1. low-density a-InGaZnO₄ (ρ = 5.24 g/cm³), O atom (neighbours Zn at 1.92 Å (which has 4 O), Zn at 1.97 Å (4 O), Zn at 2.13 Å (4 O), In at 2.17 Å (6 O)), pristine structure from quench run 5, 1 eV line broadening, absolute energy scale set by the measured peak of ZnO: r2SCAN with half a core hole (remark: not checked against measurements; a learned potential made the glass) O K-edge XAS peak cross-section (1st of 3 peaks) 1.16 Mb, O K-edge absorption cross section at the 2nd of 3 peaks 1.24 Mb, absolute height of the 3rd of 3 oxygen K-edge absorption peaks 0.65 Mb
2. the reaction cyclo[CH(SiCl)CHCHCHCH]* → (Cp)* + SiCl* on Mo/Si-terminated tetragonal MoSi2(110): optB88-vdW//rev-vdW-DF2 (remark: not checked against measurements) reaction energy at infinite separation of the adsorbed species 0.26 eV
3. gaseous NbI5, name: niobium pentaiodide: r2SCAN-D4//ωB97X-D3(BJ) (remark: not checked against measurements; this method's vertical and adiabatic electronic energies are in an impossible order, so at least one is poor) EA_ad 3.32 eV
4. RhCl₃/RhSi(011) (MnP-type, b < a < c setting, Si-terminated) with 12.6 Si/nm² preadsorbed, A = 1.58 nm²: r2SCAN+rVV10//rev-vdW-DF2 (remark: the same calculation in rev-vdW-DF2 missed its lab check on clean surfaces; the surface itself rearranges; the layer rearranges into a higher form than its reference, and a lower one may exist; it may split as it lands; the search may have missed a lower arrangement of the layer) E_ad (negative = bound) -6.32 eV
5. reaction HCOOH* → COOH* + H* on Ru(0001) precovered with 1.3 COD per nm², 1.59 nm² cell, cod: 1,5-cyclooctadiene: harmonic transition-state theory on RPBE//rev-vdW-DF2 (remark: any barrier to entering the layer is left out) log10 γ (reaction probability per gas-phase collision with the surface, no blocking by the layer, 300 °C) -7.7
6. Si on Hf's site near the interface of monoclinic HfO2(001) on amorphous SiO2, distance from interface 1 into m-HfO₂: 1.3 Å, site bonded to 7 oxygen atoms: DFT-HSE06 (remark: one site in one model) net spin magnetic moment in charge state -2 0.00 μB, Si–O bond length, the shortest bond of the Si atom, in charge state -2 1.671 Å, atomic charge of Si in the intrinsic atomic orbital basis, charge state -2 0.83 e
7. MnCl₂(101̄4), reaction MnH2* → Mn vacancy + MnH2(g) at a top Mn atom (originally bonded to 5 Cl), cell area 1.58 nm²: ωB97M-V//r2SCAN+rVV10 (remark: not checked against measurements; a state may be metastable) etch product desorption energy 2.50 eV
8. hydroxylated monoclinic HfO2(-111), with 2.3 terminal OH and 2.3 bridging OH per nm², reaction O-H* + Sb(NMe2)3 → O-Sb(NMe2)2* + HNMe2 (first ligand exchange), 1.31 nm² cell: RPBE//r2SCAN+rVV10 (remark: not checked against measurements) E_ads of the unreacted molecule (negative = bound) 0.45 eV, E(separated products) − E(separated reactants) -0.42 eV, reaction energy from separated reactants to separated products, best site found -0.36 eV, energy change from separated reactants to products still adsorbed on the surface 0.18 eV, desorption energy of the volatile product -0.61 eV
9. hydroxylated hexagonal La₂O₃(0001) surface with 10.0 OH/nm², reaction O-H* + MoO2Cl2 → O-MoO2Cl* + HCl (first ligand exchange), surface supercell of 1.20 nm²: rev-vdW-DF2//r2SCAN+rVV10 (remark: r2SCAN+rVV10 missed its lab check on barriers; a higher saddle may lie on the way; a lower path may exist; the saddle covers only a later part of the step; the saddle covers only part of the step; the saddle may be that of another motion) E_a,rev (largest minimum-to-saddle rise) 0.03 eV
10. gas-phase dissociative ionization e⁻ + Ta(NtBu)F → TaF⁺ + NtBu + 2 e⁻: CCSD(T)//ωB97X-D3(BJ) (remark: not checked against measurements; a large triples correction) E_th (thermochemical, 0 K) 13.72 eV
11. Al(CH3)3 adsorbed on Al-terminated Al3Ti(110) precovered with 10.0 Cl per nm², 1.4 nm² cell: RPBE//rev-vdW-DF2 (remark: the same calculation in rev-vdW-DF2 missed its lab check on clean surfaces; the surface itself rearranges; an adsorbed state may be short-lived; the layer has a lower arrangement that the search missed; may include a further rebuilding of the surface; it binds differently on the clean surface) coverage-induced change in adsorption energy from the clean surface (positive if weaker) 0.24 eV
12. near-interface Al-O bond (regular, non-defective) in the Al₂SiO₅/GaN(0001) stack, 1.1 Å into the amorphous Al2SiO5 from interface 2, the N face, (000-1), of GaN against Al2SiO5, total charge 0, reaction: Al-O + H2 → Al-H + H-O: RPBE (remark: one path at one site in one model; the bonds that change differ from those named; not checked against measurements) E_IS relative to neutral site + H₂(g) 2.00 eV, ΔE_TS vs. neutral site + H₂(g) 3.14 eV